Calculated properties

Within r2SCAN+rVV10, NaOH·H2O in P21/c is found to have a bulk modulus of 27 GPa.
Within r2SCAN+rVV10, KLa3Pd2Te3 in P-3m1 is found to have a formation energy of -1.41 eV per atom.
tetragonal Ta₈Nb₈InSe₇ in P4mm was studied in r2SCAN+rVV10, where its bulk modulus equals 106 GPa.
Within RPBE, the (11-21) face of hexagonal CaLa₂Cu₆ in P6/mmm is found to have an adsorption energy of O by RPBE of -1.91 eV.
Within r2SCAN, LuHO in Pnma is found to have a calculated least direct gap of 3.74 eV.
Within r2SCAN, cubic Nd₂Ti₂O₇ in Fd-3m is found to have a bulk modulus of 198 GPa.
orthorhombic LaCeLuPN₅ in Fmmm was studied in r2SCAN, where its formation energy equals -1.59 eV per atom.
Li4Mo3S5 in P-1 was studied in HSE06, where its calculated least direct gap equals 2.44 eV and its calculated band gap with spin-orbit coupling equals 2.33 eV.
Within r2SCAN, cubic LiMg₃₁O₃₂ in Pm-3m is found to have a bulk modulus of 164 GPa.
orthorhombic MoGaSi in Fdd2 was studied in r2SCAN, where its bulk modulus equals 189 GPa.
Within r2SCAN, harmonic, rhombohedral Li₂PtAl₂ in R-3m is found to have a lowest optical phonon at Γ (negative if imaginary) by r2SCAN of 187 cm⁻¹, a highest phonon at Γ without the LO shift by r2SCAN of 433 cm⁻¹, a lowest phonon among the waves that double the cell (negative if imaginary) by r2SCAN of 68 cm⁻¹, a most imaginary phonon (negative, or 0 if there is none) by r2SCAN of 0 cm⁻¹, a top of the phonon spectrum by r2SCAN of 445 cm⁻¹ and a mean phonon frequency by r2SCAN of 265 cm⁻¹.
Within r2SCAN, half-Heusler MgNiSb is found to have a formation energy of -0.44 eV per atom.
CaMg7O8 in Fm-3m was studied in an estimate of Ce³⁺'s light (r2SCAN+U ΔSCF and a learned potential's force constants), where its estimated Stokes shift of Ce³⁺ equals 0.24 eV and its estimated width of each of Ce³⁺'s two emission bands at 300 K equals 215 meV.
Within r2SCAN, TiWPd6 in P63/mmc is found to have a volume of 14.8 Å³ per atom.
Al2SnTe4 in I422 was studied in HSE06 with spin-orbit coupling, where its calculated band gap equals 0.99 eV.
Within r2SCAN, monoclinic Na₄Al₃HSi₃O₁₄ in Cc is found to have a net magnetic moment of 0.00 μB per atom.
The (011) face of orthorhombic RuSi in Pnma was studied in the study of adsorption in BEEF-vdW (on RPBE's structures), where its spread of the adsorption energy of H over BEEF-vdW's ensemble equals 0.11 eV.
hexagonal HfZr₂WC₄ in P6₃mc was studied in r2SCAN, where its bulk modulus equals 273 GPa.
Within r2SCAN, K2SrBr4 in Pbam is found to have a density of 3.13 g/cm³, an energy above competing phases of 0 meV/atom and a cohesive energy of 3.44 eV/atom.
tetragonal SiSe₂ in I-42d was studied in G0W0 from r2SCAN (with r2SCAN's spin-orbit coupling added), where its calculated least direct gap by G0W0 with spin-orbit coupling equals 4.07 eV and its calculated excess of the least direct gap over the band gap by G0W0 with spin-orbit coupling equals 0.10 eV.
Within GW (G0W0 from r2SCAN), orthorhombic ZnAl₂SiN₄ in Pmc2₁ (start: r²SCAN) is found to have a calculated band gap of 5.58 eV.
Within r2SCAN, CrGe2 in P6222 is found to have a net magnetic moment of 0.00 μB per atom.
Within r2SCAN+U+rVV10, Fe4Ge(BO3)4(SO4)2 in P-3 is found to have a formation energy of -1.93 eV per atom.
Y3O3SeCl in R-3m was studied in vdW-DF-cx, where its net magnetic moment equals 0.00 μB per atom.